Calculated properties

CsLuCl$_2$Br$_2$ in R3m; SevenNet-l3i5 (machine-learned potential); cell volume per atom 34.8 Å3/atom